## cubic niobium carbide, +1.12% shear strain between [110] and [001]
r2SCAN results
mean distance to the nearest neighbour: 2.241 Å
shortest distance from C to its first shell of neighbours: 2.241 Å
longest distance from C to its first shell of neighbours: 2.241 Å

## TaNbCo2Si4 (space group P-4m2), on the lattice of TaNbCo2Al4
OFR2 results
density of states within about 0.2 eV of the Fermi level: 0.802 states/eV per atom

## Sn2Te3 (space group P1), +0.5% biaxial strain in the (001) plane
LAK results
calculated band gap: 0.5 eV

## CaHgPH (space group R-3m)
PBEsol results
energy of formation: -0.5 eV per atom

## C12H12Te4 (space group C2/m), at 4.5 GPa
r²SCAN+D3(BJ) results
volume: 11 Å³ per atom

## Ba4TiRu3O12 (space group R-3m)
r2SCAN results
net moment: 0.2 μB per atom

## Co5CuAl4 (space group P4/mmm)
r²SCAN+rVV10 results
net moment: 0.2 μB per atom

## Zr2SnSe6 (space group C2/m)
r²SCAN+rVV10 results
density: 5.362 g/cm³
mean distance to the nearest neighbour: 2.672 Å
lattice constant a: 16.92 Å
lattice constant b: 3.800 Å
lattice constant c: 7.694 Å
β of the conventional cell: 104.1 °

## MgSn3C (space group Pm-3m)
PET-MAD-S 1.6 (machine-learned potential) results
lowest optical phonon at the zone centre (negative if imaginary): -89.43 cm⁻¹

## CsCl-type strontium telluride
TPSS results
mean electron mass: 0.37 electron masses

## Ga2Al5P4As3 (space group R3m), on the lattice of In2Al5P4As3
PBEsol results
remark: doubtful
mean electron mass: 0.09 electron masses

## In2S3 (space group R-3c), +1.5% uniaxial strain along [0001], other dimensions held
HSE06 results
mean distance to the nearest neighbour: 2.571 Å
shortest distance from S to its first shell of neighbours: 2.571 Å
longest distance from S to its first shell of neighbours: 2.717 Å